First-principles data

An In atom (neighbours O at 2.02, 2.04, 2.29, 2.30 and 2.31 Å; nearest metal Zn at 3.11 Å; 5.12 Å from the defect) at an O vacancy with one H 2.7 Å away (charge 0; as H on metal; the missing O was bonded to 3 In; the metals nearest to the vacant site are In at 1.7 Å, Zn at 2.4 Å, In at 2.5 Å, Zn at 2.5 Å and Zn at 3.2 Å) in amorphous indium zinc oxide with an atomic In:Zn ratio of 2:1 was studied in HSE06 on r²SCAN geometries (remark: a learned potential made the glass; the structure isn't a minimum in HSE06; it may ionize in a larger cell; this form is never the stable one in HSE06), where its net s spin on the atom (in its PAW sphere) equals 0.001 electrons, its net p spin on the atom (in its PAW sphere) equals 0.000 electrons and its net d spin on the atom (in its PAW sphere) equals 0.000 electrons.

An In atom (neighbours O at 2.05, 2.12, 2.23 and 2.26 Å; nearest metal Ga at 3.11 Å; 2.0 Å from the defect) with the most spin in its sphere at an O vacancy with one H 3.9 Å away (charge 0; as H on metal; the missing O was bonded to 1 In, 2 Ga and 1 Zn; the metals nearest to the vacant site are In at 2.0 Å, Zn at 2.3 Å, Zn at 2.4 Å, In at 2.6 Å and Zn at 3.5 Å) in low-density a-InGaZnO4 model with ρ = 5.24 g·cm⁻³ was studied in HSE06 on r²SCAN geometries (remark: a learned potential made the glass; it may ionize in a larger cell; this form is never the stable one in HSE06), where its net s spin on the atom (in its PAW sphere) equals 0.124 electrons, its net p spin on the atom (in its PAW sphere) equals 0.061 electrons and its net d spin on the atom (in its PAW sphere) equals 0.003 electrons.